formula  space group  theory  result
BaCaPd  P2<sub>1</sub>/m, #11  r2SCAN  mean Bader charge on barium atoms 0.93 e; mean Bader charge on calcium atoms 1.19 e; mean Bader charge on palladium atoms -2.12 e
Na<sub>2</sub>SrMgBi<sub>2</sub>  Pmc2<sub>1</sub>, #26  r2SCAN+rVV10  m<sub>e</sub>* 0.07 m_0
Ba<sub>6</sub>ZrO<sub>8</sub>  Fm-3m, #225  r2SCAN  m<sub>e</sub>* 0.73 m_0
C<sub>8</sub>H<sub>8</sub>Cl<sub>2</sub>CoN<sub>2</sub>S<sub>2</sub>  C2/c, #15  r2SCAN+rVV10  distance to the convex hull 228 meV per atom; E<sub>coh</sub> per atom 4.72 eV per atom; calculated density 1.92 g/cm³
Y<sub>7</sub>Ni<sub>5</sub>In<sub>6</sub>Ge<sub>3</sub>  P-6, #174  r2SCAN  formation energy -0.71 eV per atom
Ba2Pt3ZnSn4  P-4m2  r2SCAN  real permittivity ε′ at 633 nm -8.0; ε<sub>2</sub> at 633 nm 17
La<sub>2</sub>ZrSe<sub>5</sub>  Pnma, #62  r2SCAN+rVV10  bulk modulus B 71 GPa
NiRh<sub>5</sub>Zn<sub>4</sub>  P4/mmm, #123  r2SCAN  Ni 3d partial density of states at the Fermi level per eV per Ni atom 0.72; Rh 4d partial density of states at the Fermi level per eV per Rh atom 0.67; Zn 3d partial density of states at the Fermi level per eV per Zn atom 0.020
Sc5HfRu6  Immm  r2SCAN  second-order elastic constant C<sub>11</sub> 243 GPa; second-order elastic constant C<sub>12</sub> 96.1 GPa; second-order elastic constant C<sub>13</sub> 143 GPa; second-order elastic constant C<sub>22</sub> 291 GPa; second-order elastic constant C<sub>23</sub> 95.0 GPa; second-order elastic constant C<sub>33</sub> 244 GPa
SnBiSb  P3m1, #156  r2SCAN+rVV10  mean Bader charge on tin atoms 0.17 e; mean Bader charge on bismuth atoms 0.04 e; mean Bader charge on antimony atoms -0.22 e
Ca<sub>2</sub>GaSn<sub>2</sub>  P4/mbm, #127  r2SCAN  spectral width of the indefinite-permittivity range 0.16 eV; avg. Im ε<sub>inter</sub> for λ from 800 to 2500 nm 35
Bi2GaO5  C2/c  r2SCAN  electron occupation of the 4p subshell per gallium atom 0.8; normalized first moment of the occupied Ga 4p projected density of states about E<sub>F</sub> -4.13 eV; electron occupation of the 2p subshell per oxygen atom 5.0; normalized first moment of the occupied O 2p projected density of states about E<sub>F</sub> -3.15 eV
K<sub>3</sub>Fe(PO<sub>4</sub>)<sub>2</sub>  P-3m1, #164  r2SCAN+U  d<sub>NN</sub>(P–O) 1.51 Å; d<sub>NN</sub>(Fe–O) 2.02 Å; d<sub>NN</sub>(K–O) 2.57 Å
VPt<sub>7</sub>  I4/mmm, #139  r2SCAN  electronic density of states at the Fermi level N(E<sub>F</sub>) 1.18 per eV per atom
Sr<sub>4</sub>BiSbO  I4mm, #107  r2SCAN+rVV10  volume 30.9 Å3/atom
lithium hexafluoroiridate(IV)  P4<sub>2</sub>/mnm, #136  r2SCAN  valence band effective density of states N<sub>v</sub> at 300 K 5.6e+20 cm^-3; valence-band separation E<sub>v1</sub> − E<sub>v2</sub> within the VBM spin channel 0.00 eV; ΔE to VB top of opposite spin 0.30 eV
Rb<sub>2</sub>AgBi  Cmcm, #63  HSE06  calculated bandgap energy 1.33 eV
Y3Zn2Al7  R-3m  r2SCAN  average Bader volume of Y 17.2 Å^3; average Bader volume of Zn 21.8 Å^3; average Bader volume of Al 18.8 Å^3
CrFeP<sub>2</sub>  Pmn2<sub>1</sub>, #31  r2SCAN  formation energy -0.46 eV per atom
C<sub>26</sub>H<sub>36</sub>Cd<sub>2</sub>N<sub>2</sub>S<sub>6</sub>  P-1, #2  r2SCAN+rVV10  volume 11.0 Å3/atom
Pd<sub>2</sub>Ag<sub>3</sub>Au<sub>4</sub>  C2/m, #12  r2SCAN  optical reflectivity R at 450 nm 53 %; optical reflectivity R at 550 nm 59 %; optical reflectivity R at 633 nm 63 %; optical reflectivity R at 650 nm 64 %
C<sub>13</sub>H<sub>10</sub>ClNO<sub>3</sub>S  P-1, #2  r2SCAN + spin-orbit coupling  spin-orbit-induced spin splitting in the valence band 0.00 meV; α (VB spin splitting) 0.00 eV Å; conduction band spin-splitting energy 0.00 meV; k-linear conduction-band spin-splitting coefficient 0.00 eV Å
ordered Cs<sub>1.5</sub>Na<sub>0.5</sub>MoO<sub>4</sub>  P-3m1, #164  r2SCAN  energy separation ΔE to the next valence band 0.00 eV
Co2GaGe  P4/mmm  r2SCAN  formation energy -0.06 eV per atom